Simulation summary

palladium vacancy on the palladium-terminated (10-11) face of Pd2Si in the Fe2P structure, ideal cut, lowest-energy termination; r2SCAN (remark: not checked against measurements; a lower path may exist; the crystal distorts easily, so it may depend on the cell; the path runs obliquely to this direction); magnitude of the saddle's imaginary frequency (along [010]) 1.5 THz